Simulation summary

HISS predicts that BiIn2Ni3 (space group P-6m2) (remark: without LO-TO splitting) has a top optical phonon of 244 cm⁻¹.
r2SCAN predicts that Bi2Ag3Rb2Fr (space group R-3m) (remark: without LO-TO splitting) has a top optical phonon of 171 cm⁻¹.
HSE06 predicts that AuAgY2Sr2Se6 (space group Amm2) (remark: without LO-TO splitting) has a top optical phonon of 192 cm⁻¹.
PET-MAD-S 1.6 (machine-learned potential) predicts that ZrRb2I6 (space group Fm-3m) (remark: without LO-TO splitting) has a top optical phonon of 178 cm⁻¹.